Task: estimate the r2SCAN + transition-state theory with a kT/h prefactor result for a regular Si-N bond near the nitrided SiO₂/4H-SiC interface on the polar faces (0.3 Å into the amorphous SiO2 from interface 1, the Si face, (0001), of 4H-SiC against nitrided SiO2, total charge 0, reaction: Si-N + NH3 → Si-NH2 + H-N) (remark: one path at one site in one model; more than one step, with one saddle converged; not checked against measurements).
Answer: base-10 logarithm of the zero-point-corrected forward rate in s⁻¹ at 125 °C -25.0, base-10 logarithm of the zero-point-corrected forward rate in s⁻¹ at 400 °C -9.3, log10 of the ZPE-corrected reverse rate constant in s⁻¹ at 125 °C 2.3 and log10 of the ZPE-corrected reverse rate constant in s⁻¹ at 400 °C 6.9

Task: estimate the LC-ωPBE + transition-state theory with a kT/h prefactor result for a dangling bond of Ge3≡Ge• type near the Ge(001)/GeO₂ interface (1.5 Å into the Ge from interface 2, total charge 0, reaction: Ge• + NH3 → Ge-NH2 + H) (remark: one path at one site in one model; the bonds that change differ from those named; the released atom ends up bonded, not free; an end point may not be fully relaxed; may include a change elsewhere in the stack; not checked against measurements).
Answer: base-10 logarithm of the zero-point-corrected forward rate in s⁻¹ at 125 °C 3.4, base-10 logarithm of the zero-point-corrected forward rate in s⁻¹ at 400 °C 7.5, log10 of the ZPE-corrected reverse rate constant in s⁻¹ at 125 °C -5.5 and log10 of the ZPE-corrected reverse rate constant in s⁻¹ at 400 °C 2.3

Task: estimate the RPBE + transition-state theory with a kT/h prefactor result for an O vacancy in the interfacial region between an amorphous Al₂O₃ film and the ZnO(112̄0) substrate (2.3 Å into the ZnO from interface 1, total charge 0, reaction: the O vacancy + H2 → 2 H on its cations) (remark: one path at one site in one model; more than one step, with one saddle converged; not checked against measurements).
Answer: base-10 logarithm of the zero-point-corrected forward rate in s⁻¹ at 125 °C 10.1, base-10 logarithm of the zero-point-corrected forward rate in s⁻¹ at 400 °C 11.5, log10 of the ZPE-corrected reverse rate constant in s⁻¹ at 125 °C -1.5 and log10 of the ZPE-corrected reverse rate constant in s⁻¹ at 400 °C 4.6

Q: What does r2SCAN + transition-state theory with a kT/h prefactor give for a regular Ge-O bond near the interface of HfO2 on Ge(001) (0.0 Å into the Ge from interface 1, the upper (001) face of Ge against HfO2, total charge 0, reaction: Ge-O + H2 → Ge-H + H-O) (remark: one path at one site in one model; the bonds that change differ from those named; an end point may not be fully relaxed; not checked against measurements)?
A: The base-10 logarithm of the zero-point-corrected forward rate in s⁻¹ at 125 °C is -8.8, the base-10 logarithm of the zero-point-corrected forward rate in s⁻¹ at 400 °C is 0.3, the log10 of the ZPE-corrected reverse rate constant in s⁻¹ at 125 °C is -5.3 and the log10 of the ZPE-corrected reverse rate constant in s⁻¹ at 400 °C is 2.4.